First-principles data

[r2SCAN+rVV10] Cs3PbNp3S8 (R-3m): electrons per atom (filled shells, Cs 5p) = 6.0, band centre from the Fermi level (filled shells, Cs 5p) = -9.29 eV, electrons per atom (filled shells, Pb 6s) = 1.9, band centre from the Fermi level (filled shells, Pb 6s) = -6.90 eV, electrons per atom (filled shells, Pb 6p) = 1.6, electrons per atom (filled shells, Np 6d) = 2.1
[r²SCAN] TiPt2Ga2 (Pmmn): electrons per atom (filled shells, Ti 3d) = 2.7, band centre from the Fermi level (filled shells, Ti 3d) = -2.57 eV, electrons per atom (filled shells, Pt 5d) = 8.9, band centre from the Fermi level (filled shells, Pt 5d) = -4.17 eV, electrons per atom (filled shells, Ga 4s) = 1.2, band centre from the Fermi level (filled shells, Ga 4s) = -7.02 eV
[r²SCAN] La7Co2Zn2 (Cmmm): electrons per atom (filled shells, Zn 3d) = 10, band centre from the Fermi level (filled shells, Zn 3d) = -7.01 eV
[r²SCAN] BiScIn2O6 (R3): electrons per atom (filled shells, Bi 6s) = 1.8, band centre from the valence band top (filled shells, Bi 6s) = -8.13 eV, electrons per atom (filled shells, Bi 6p) = 1.3, band centre from the valence band top (filled shells, Bi 6p) = -3.89 eV, electrons per atom (filled shells, Sc 3d) = 1.1, band centre from the valence band top (filled shells, Sc 3d) = -3.06 eV
[r²SCAN] BaZn3In2O7 (P63mc): electrons per atom (filled shells, Ba 5p) = 5.9, band centre from the valence band top (filled shells, Ba 5p) = -11.60 eV, electrons per atom (filled shells, Zn 3d) = 9.9, band centre from the valence band top (filled shells, Zn 3d) = -4.45 eV, electrons per atom (filled shells, In 5s) = 0.5, band centre from the valence band top (filled shells, In 5s) = -5.06 eV
[r²SCAN] Ag2Au2Ga3 (C2/m): electrons per atom (filled shells, Ga 4p) = 2.3, band centre from the Fermi level (filled shells, Ga 4p) = -3.84 eV
[r²SCAN] Sc2AuGa2 (P4/mbm): electrons per atom (filled shells, Ga 4p) = 2.6, band centre from the Fermi level (filled shells, Ga 4p) = -2.78 eV
[r²SCAN] tetragonal barium metaplumbate (I4/mcm): electrons per atom (filled shells, Ba 5p) = 5.9, band centre from the valence band top (filled shells, Ba 5p) = -10.41 eV, electrons per atom (filled shells, Pb 6s) = 0.9, band centre from the valence band top (filled shells, Pb 6s) = -6.85 eV, electrons per atom (filled shells, Pb 6p) = 0.9, band centre from the valence band top (filled shells, Pb 6p) = -3.15 eV